First-principles data

[RPA@r²SCAN] Mg3NiO4 (Cmmm): formation energy = -2.6 eV per atom
[r²SCAN+SOC] SnNb5 (Cmmm, orthorhombic) (remark: doubtful: it includes the strain energy of another functional's geometry): formation energy = -0.1 eV per atom
[mBEEF] SrNiSi2 (R3m) (remark: doubtful: it includes the strain energy of another functional's geometry): formation energy = -0.4 eV per atom
[DFT-PBEsol] NdAlGe2 (P-3m1): formation energy = -0.6 eV per atom
[vdW-DF3-opt2] RhKCs2F6 (Fm-3m, cubic) (remark: doubtful: it includes the strain energy of another functional's geometry): formation energy = -2.5 eV per atom
[DFT-HSE06] Pd8NbTi2 (C2/m, monoclinic) (remark: doubtful: it includes the strain energy of another functional's geometry): formation energy = -0.7 eV per atom
[DFT-PBEsol] Ga2CaB2O7 (R-3c, rhombohedral): formation energy = -2.4 eV per atom
[DFT (LDA)] NiMoB2 (Pnma, orthorhombic) (remark: doubtful: it includes the strain energy of another functional's geometry): formation energy = -0.4 eV per atom
[DFT-r2SCAN] Ag2SrTe2 (I4/mmm, tetragonal): formation energy = -0.8 eV per atom
[DFT-r2SCAN] GaAuS2 (R-3m, rhombohedral): formation energy = -0.5 eV per atom
[AM05] CrAg2Cs2Te4 (C2/m, monoclinic) (remark: doubtful: it includes the strain energy of another functional's geometry): formation energy = -0.4 eV per atom
[r²SCAN+rVV10] BaSbSe2F (P21/c, monoclinic) (remark: doubtful: it includes the strain energy of another functional's geometry): formation energy = -1.9 eV per atom
[PET-OMat-S (machine-learned potential)] Mo2W3S7Se3 (Cm, monoclinic) (remark: doubtful: it includes the strain energy of another functional's geometry): formation energy = -0.8 eV per atom
[DFT-PBEsol] Al4Fe3VMn4Ti4 (P-43m, cubic) (remark: doubtful): formation energy = -0.3 eV per atom
[PBEsol+D3] LiSb3O4Cl2 (Amm2, orthorhombic) (remark: doubtful: it includes the strain energy of another functional's geometry): formation energy = -1.5 eV per atom
[DFT-PBEsol] AlMgAu4Pd6 (Amm2, orthorhombic): formation energy = -0.4 eV per atom
[GAM] Al2Ni2Co3Ti3 (C2/m, monoclinic) (remark: doubtful: it includes the strain energy of another functional's geometry): formation energy = -0.4 eV per atom
[PET-OMat-S (machine-learned potential)] La2Se3 (lanthanum(III) selenide) (R-3c, rhombohedral): formation energy = -2.0 eV per atom [measured: La2Se3 (I-43d): formation enthalpy -933.5 kJ/mol, or -1.935 eV/atom]
[DFT-HSE06] Au3Ag2In (P2/m) (remark: doubtful: it includes the strain energy of another functional's geometry): formation energy = -0.1 eV per atom
[PET-OMat-S (machine-learned potential)] Ti4CuGa5 (P4/m): formation energy = -0.4 eV per atom
[DFT-PBEsol] Y2CS (P63/mmc, hexagonal): formation energy = -1.3 eV per atom
[DFT-r2SCAN] AuCuLaGe2 (I-4m2, tetragonal): formation energy = -0.6 eV per atom
[DFT-PBEsol] NiRu4Y5 (P4/mmm, tetragonal): formation energy = -0.3 eV per atom
[DFT-r2SCAN] RuMg3 (I4/mmm, tetragonal): formation energy = 0.0 eV per atom